r2SCAN gives HgTl2Pb2 in I4/mmm a mercury 5d occupation number per atom of 9.9, an occupied Hg 5d band center relative to the Fermi level of -7.25 eV, a thallium 6s occupation number per atom of 1.7, an occupied Tl 6s band center relative to the Fermi level of -5.78 eV, a thallium 6p occupation number per atom of 1.6 and an occupied Tl 6p band center relative to the Fermi level of -3.28 eV.
r2SCAN predicts that Lu3PO3 in C2/m has an energy separation between the two highest valence bands of 0.05 eV.
r2SCAN gives MgVRu2 intermetallic in P4/mmm an interband imaginary permittivity ε″ at 3 eV of 30 and an interband imaginary permittivity ε″ at 5 eV of 8.7.
r2SCAN gives Mg2CuIn intermetallic in I4/mmm a perceptual lightness L* of 91, a CIELAB a* (+ red, − green) of -2, a color parameter b* of 1 and a C* (CIELAB color) of 3.
r2SCAN gives Sc4Co intermetallic in I4_1/amd an electric field gradient V_zz at Sc of -2.33 ×10²¹ V/m², an EFG asymmetry (Sc) of 0.73, a Sc NQCC (absolute value) of 12.4 MHz, a Sc NQR frequency ν_NQR (highest line) of 2.51 MHz, an electric field gradient V_zz at Co of -14.8 ×10²¹ V/m² and an EFG asymmetry (Co) of 0.00.
r2SCAN gives calcium hafnium ruthenium oxide (Ca2HfRuO6) in P2_1/c a hafnium 5d occupation number per atom of 1.8, an occupied Hf 5d band center relative to the Fermi level of -5.05 eV, a ruthenium 4d occupation number per atom of 5.8, an occupied Ru 4d band center relative to the Fermi level of -4.07 eV, an oxygen 2p occupation number per atom of 5.1 and an occupied O 2p band center relative to the Fermi level of -4.18 eV.
r2SCAN+rVV10 shifted to the HSE06 gap predicts that RbKCdCl4 in I4mm has a direct-transition absorption onset at α = 1 × 10⁴ cm⁻¹ of 5.11 eV, a calculated onset–gap separation (E_onset − E_gap) of 0.49 eV, a direct-transition absorption onset at α = 10 × 10⁴ cm⁻¹ of 5.71 eV, an α at 589 nm (direct transitions only) of 0.00 per μm and a photovoltaic efficiency limit of a 0.5 μm film from direct optical transitions of 0.0 %.
r2SCAN+U predicts that yttrium aluminum chromium oxide (Y3Al3Cr2O12) in Ia-3d has a density-of-states mass of conduction electrons of 7.3 m_0, an electron effective density of states (Nc) at room temperature of 5e+20 cm⁻³, a gap to the next-higher conduction band in the same spin channel of 0.00 eV, an exchange splitting between the conduction band minima of the two spin channels of 0.40 eV, a hole mass of 3.7 m_0 and a hole density-of-states effective mass of 4.0 m_0.